Q: What does r2SCAN+SOC give for the (100) surface of Ta2PtPd4 (space group C2/m) (8.9 Å film)?
A: The γ_surf is 2.24 J/m².

Task: estimate the r2SCAN result for a (010) slab of As1 B3 N1 P1 (space group No. 8) (8.9 Å slab).
Answer: γ_surf -0.28 J/m²

Q: What does LDA give for the (001) surface of RuCoAl (space group Cmcm) (10.6 Å film) (remark: doubtful: it includes the strain energy of another functional's geometry)?
A: The γ_surf is 2.23 J/m².

Q: What does PET-MAD-S 1.6 (machine-learned potential) give for the (100) surface of FrCuF3 (space group I4/mcm) (13.3 Å film)?
A: The γ_surf is 0.37 J/m².

Task: estimate the PET-MAD-S 1.6 (machine-learned potential) result for a (100) slab of ordered Cd0.2Zn0.8S0.2Se0.8 (space group No. 119) (8.0 Å slab).
Answer: γ_surf 0.42 J/m²

Task: estimate the PBEsol result for a (110) slab of ordered Hf0.25Zr0.75N (space group No. 123) (11.4 Å slab).
Answer: γ_surf 1.60 J/m²

Task: estimate the r2SCAN+SOC result for the (010) surface of Pb5SSe2Te2 (space group I4mm) (9.3 Å film) (remark: doubtful: it includes the strain energy of another functional's geometry).
Answer: γ_surf 0.20 J/m²

Q: What does r2SCAN+SOC give for a (110) slab of Zr-Ru-Rh-Ga compound ZrRuRhGa (space group No. 216) (11.0 Å slab) (remark: doubtful: it includes the strain energy of another functional's geometry)?
A: The γ_surf is 2.14 J/m².

Task: estimate the r2SCAN result for a (100) slab of dysprosium nickel silicide DyNi2Si2 (space group No. 139) (3.9 Å slab) (remark: doubtful: the cell isn't fully relaxed).
Answer: γ_surf 1.78 J/m²

Q: What does HSE06 give for a (010) slab of ordered In0.8Ga0.2As0.6Sb0.4 (space group No. 8) (6.6 Å slab) (remark: doubtful: it includes the strain energy of another functional's geometry)?
A: The γ_surf is 0.50 J/m².

Q: What does PBEsol give for a (11-20) slab of strontium rhodium oxide SrRh2O6 (space group No. 162) (7.8 Å slab) (remark: doubtful)?
A: The γ_surf is 1.11 J/m².

Q: What does LDA give for the (001) surface of Zr2VMnGe2 (space group P-4m2) (21.2 Å film) (remark: doubtful: it includes the strain energy of another functional's geometry)?
A: The γ_surf is 2.04 J/m².

Task: estimate the r2SCAN result for a (110) slab of ruthenium iridium oxide RuIrO4 (space group No. 109) (11.2 Å slab).
Answer: γ_surf 2.14 J/m²

Task: estimate the HISS result for a (110) slab of potassium oxide KO (space group No. 64) (4.8 Å slab) (remark: doubtful: it includes the strain energy of another functional's geometry).
Answer: γ_surf 0.35 J/m²

Q: What does HSE12s give for a (101) slab of Ir-Co-Al compound IrCo4Al5 (space group No. 123) (11.2 Å slab) (remark: doubtful: it includes the strain energy of another functional's geometry)?
A: The γ_surf is 0.10 J/m².

Q: What does PET-MAD-S 1.6 (machine-learned potential) give for the (0001) surface of TaRh3 (space group P63/mmc) (11.0 Å film)?
A: The γ_surf is 2.62 J/m².

Task: estimate the r2SCAN result for a (111) slab of palladium silver boride Pd6Ag2B (space group No. 225) (4.6 Å slab).
Answer: γ_surf 1.34 J/m²

Task: estimate the MACE-MPA-0+D3(BJ) (machine-learned potential) result for a (100) slab of ordered In0.6Ga0.4As0.2Sb0.8 (space group No. 44) (6.7 Å slab).
Answer: γ_surf 0.62 J/m²

Q: What does r2SCAN give for the (311) surface of fluorite-type PtSn2 (space group Fm-3m) (5.8 Å film)?
A: The γ_surf is 0.80 J/m².

Task: estimate the HSE06 result for a (010) slab of Ta-Pt compound TaPt5 (space group No. 65) (17.7 Å slab) (remark: doubtful: it includes the strain energy of another functional's geometry).
Answer: γ_surf 1.64 J/m²

Task: estimate the EAM (force field) result for a (110) slab of Mo-Fe compound MoFe4 (space group No. 87) (4.5 Å slab).
Answer: γ_surf 1.77 J/m²

Task: estimate the r2SCAN result for a (001) slab of Sc-Ir-Ga compound ScIrGa (space group No. 62) (15.0 Å slab).
Answer: γ_surf 1.96 J/m²

Task: estimate the PBEsol result for a (101) slab of Fe-Pt compound FePt2 (space group No. 139) (13.2 Å slab).
Answer: γ_surf 2.32 J/m²

Q: What does HSE06 give for a (010) slab of V-Al compound V3Al (space group No. 65) (6.4 Å slab) (remark: doubtful: it includes the strain energy of another functional's geometry)?
A: The γ_surf is 2.15 J/m².

Task: estimate the HISS result for a (010) slab of ordered Sc0.5Ga0.25Al0.25N (space group No. 12) (4.6 Å slab) (remark: doubtful: it includes the strain energy of another functional's geometry).
Answer: γ_surf 3.05 J/m²

Task: estimate the BEEF-vdW result for a (11-20) slab of Pd2 Pt1 Se3 Te3 (space group No. 156) (7.8 Å slab) (remark: doubtful: it includes the strain energy of another functional's geometry).
Answer: γ_surf 0.65 J/m²

Task: estimate the optB88-vdW result for a (101) slab of Zr-Sn compound Zr2Sn (space group No. 140) (8.7 Å slab) (remark: doubtful: it includes the strain energy of another functional's geometry).
Answer: γ_surf 1.57 J/m²

Q: What does LDA give for a (100) slab of uranium cobalt phosphide UCoP2 (space group No. 129) (3.6 Å slab) (remark: doubtful: it includes the strain energy of another functional's geometry)?
A: The γ_surf is 1.81 J/m².

Task: estimate the PBEsol result for the (110) surface of CrRh2Te4 (space group C2/m) (3.8 Å film).
Answer: γ_surf 0.66 J/m²

Q: What does PET-OMat-S (machine-learned potential) give for a (010) slab of copper mercury indium telluride CuHgInTe3 (space group No. 8) (11.1 Å slab)?
A: The γ_surf is 0.21 J/m².

Q: What does r2SCAN give for a (010) slab of gold gallium telluride AuGaTe3 (space group No. 2) (19.2 Å slab) (remark: doubtful: it includes the strain energy of another functional's geometry)?
A: The γ_surf is 0.19 J/m².

Q: What does rev-vdW-DF2 give for a (100) slab of Pd-Au-Sn compound Pd4AuSn (space group No. 12) (16.7 Å slab) (remark: doubtful: it includes the strain energy of another functional's geometry)?
A: The γ_surf is 1.66 J/m².